Calculated properties

crystal & space group & case & theory & remark & result \\
\hline
Mg$_2$CdZn$_2$Se$_5$ & No. 44 & (100) face, 4.1 Å thick & DFT-r2SCAN & - & ionization potential 6.25 eV \\
MgCdS$_2$ & No. 8 & - & DFT-HSE06 & - & harmonic mean of the directional hole effective masses 0.613 m_0 \\
Ag$_2$TeS$_2$Se & No. 9 & neutral Ag vacancy defect (VAg) (next to 3 S and 1 Se), 48 atoms/cell & DFT-r2SCAN & - & avg. 1NN radial relaxation around the defect (+ outward, − inward) -0.035 angstrom; maximum host-atom displacement Δr$_{max}$ 0.123 angstrom \\
Rb$_2$AgAuH$_6$ & No. 139 & - & DFT-r2SCAN & - & lattice parameter a 5.957 angstrom; c-axis length 9.119 angstrom \\
Pd2AuCu3 & P4/mmm & - & DFT-r2SCAN & - & lattice parameter a 3.048 angstrom; c-axis length 8.798 angstrom \\
AgCrP$_2$S$_6$ & No. 13 & Cd replacing Ag (CdAg), 1 out of 4 & DFT-HSE06 & not the ground state; doubtful: it includes the strain energy of another functional's geometry & energy of substitution -0.10 eV \\
YTaN$_2$ & No. 166 & (10$\bar{1}$0) face, 4.6 Å thick & DFT-PBEsol & - & D(E) averaged from about 0.2 eV below to about 0.2 eV above E$_F$ 0.383 states/eV per atom \\
Nb$_6$Mo$_5$Pt & No. 71 & (001) face, 20.3 Å thick & HSE12 & - & calculated bandgap energy 0.00 eV \\
Sc$_2$MoCr & No. 99 & neutral Cr vacancy defect (VCr), relative to the pure elements, supercell of 32 atoms & PET-OMat-S (machine-learned potential) & - & formation energy 1.65 eV \\
Au$_4$Cu & No. 139 & - & DFT-r2SCAN & - & E$_{form}$ -0.03 eV per atom \\
PdCuBr$_6$ & No. 12 & atomically thin sheet, 1-layer & r²SCAN+D3(BJ) & - & E$_{form}$ -0.42 eV per atom \\
FrLi$_2$As & - & thin (010)-oriented layer, thickness ≈ 14 Å, indices referred to the ordered cell, In substituted for the outermost Li & DFT-HSE06 & - & calculated minimum vertical band gap 1.605 eV \\
Sn$_5$SSe$_4$ & No. 12 & (100) face, 12.1 Å thick & DFT-r2SCAN & - & ionization potential 4.93 eV \\
ScTiIr & No. 62 & - & DFT (LDA) & doubtful: it includes the strain energy of another functional's geometry & E$_{form}$ -0.76 eV per atom \\
LaCu$_4$P$_3$ & No. 123 & As replacing P (AsP) (4-fold site), 1 out of 12 & DFT-HSE06 & doubtful: it includes the strain energy of another functional's geometry & energy of substitution 0.06 eV \\
Ti$_4$Ta$_2$C$_5$ & No. 12 & (110) face, 4.4 Å thick & DFT-r2SCAN & - & work function 3.15 eV \\
TiW$_3$N$_4$ & No. 44 & (100) face, 7.1 Å thick & HSE12s & doubtful: it includes the strain energy of another functional's geometry & surface energy per unit area 2.64 J m⁻² \\
K2HOBr & P21/m & (010) surface, 4.2 Å film & DFT-HSE06 & - & film thickness measured between the outermost atomic centers 3.222 angstrom; closest atom–atom distance 0.956 angstrom \\
NbTe$_4$ & No. 15 & - & DFT-PBEsol & - & lattice parameter a 9.212 angstrom; b 9.215 angstrom; c-axis length 6.784 angstrom \\
rhombohedral BaBiO$_3$ & - & Y replacing Bi (YBi) (site 1 of 2), 1 out of 6 & DFT (LDA) & doubtful: it includes the strain energy of another functional's geometry & energy of substitution -6.80 eV \\
Hf$_2$NbS$_3$Te$_3$ & No. 156 & neutral Hf vacancy defect (VHf) (next to 6 S), 36 atoms/cell & r²SCAN+D3(BJ) & - & D(E) averaged from about 0.4 eV below to about 0.4 eV above E$_F$ 0.561 states/eV per atom \\
dititanium carbide & I4$_1$/amd, #141 & potassium-on-titanium substitution, 1 out of 16 & HSEsol & - & D(E) averaged from about 0.4 eV below to about 0.4 eV above E$_F$ 0.404 states/eV per atom \\
PtSnV$_2$Se$_8$ & No. 12 & atomically thin sheet, 1-layer & HSE06+D3(BJ) & - & ionization potential 5.96 eV \\
Hf$_2$Ti$_2$CrN$_4$ & No. 8 & - & DFT-HSE06 & - & calculated bandgap energy 0.00 eV \\
Fe$_7$Co & No. 47 & Al replacing Co (AlCo), 1 out of 4 & PBEsol+DMFT & - & max. long-lived d moment (PM state) 1.790 μB; largest unscreened (instantaneous) d-shell local moment 2.347 μB \\
Zr$_2$Ir$_2$FeNiAl$_2$ & No. 115 & - & DFT-PBEsol & - & lattice parameter a 4.365 angstrom; c-axis length 6.185 angstrom; D$_{calc}$ 10.36 g/cm³; nearest-neighbor distance averaged over all atoms 2.673 angstrom; mean nearest-neighbour (NN) distance of iron for a coordination number of 8 2.672 angstrom \\
CdZnSe$_2$ & No. 31 & - & WC & doubtful: it includes the strain energy of another functional's geometry & E$_{form}$ -0.61 eV per atom \\
La$_2$WO$_6$ & No. 14 & Cl replacing O (ClO) (site 2 of 3), 8.33% Cl doping & DFT-PBEsol & doubtful: two programs disagree under PBEsol & highest spin moment of any atom 0.298 μB \\
ZrIrPdAl & No. 216 & - & DFT-HSE06 & - & calculated bandgap energy 0.00 eV \\
Cu2HgGeSSe3 & Cm & Zn substituting for Cu, 1 in 8 & DFT-HSE06 & doubtful: it includes the strain energy of another functional's geometry & energy of substitution 0.15 eV \\
D022 VAl$_3$ & - & Sb replacing Al ($\mathrm{Sb_{Al}}$) (site 2 of 2), 1 out of 27 & PBEsol+DMFT & - & max. long-lived d moment (PM state) 0.246 μB; largest unscreened (instantaneous) d-shell local moment 1.878 μB \\
Ag$_5$Al & No. 65 & neutral Ag vacancy defect (VAg) (site 1 of 3), 36 atoms/cell & BEEF-vdW & doubtful & D(E) averaged from about 0.4 eV below to about 0.4 eV above E$_F$ 0.309 states/eV per atom \\